Simulation summary

r2SCAN predicts that monoclinic Li2GeI4 (C2/m, #12) has a calculated energy band gap of 2.35 eV.
WC gives cubic CaLaPdAu (F-43m, #216) a calculated energy band gap of 0.00 eV.
HISS predicts that hexagonal Al3AsSb2 (P63mc, #186) has a calculated energy band gap of 1.38 eV.
mTASK gives PbCdSe2 (R-3m) (-1% uniaxial strain along [0001]) a calculated energy band gap of 1.25 eV.
vdW-DF2 gives tetragonal TiWGe (I4mm, #107) a calculated energy band gap of 0.00 eV.
HSE06 predicts that chalcopyrite CuGaSe2 (under uniaxial strain of +1.6% in the [100] direction, other dimensions fixed) has a calculated energy band gap of 1.29 eV. In experiments on unstrained CuGaSe2 (chalcopyrite, I-42d), the band gap is 1.68 eV.
WC gives orthorhombic Sr2Mg2SiGe (Pmc21, #26) a calculated energy band gap of 0.00 eV.
r²SCAN+rVV10 predicts that D022 VAl3 (I4/mmm) (+4.5% shear strain between [100] and [001]) has a calculated energy band gap of 0.00 eV.
r2SCAN predicts that tetragonal Cd4SSe2Te (P-4m2, #115) has a calculated energy band gap of 0.94 eV.
PBEsol gives LiVF6 (Fm-3m) a calculated energy band gap of 3.11 eV.
HSEsol gives HfTaWMo (Pmmm) a calculated energy band gap of 0.00 eV.
HSE06 predicts that rhombohedral AuCrS2 (R-3m, #166) ((10-10) biaxial strain, ε = +1%) has a calculated energy band gap of 1.80 eV.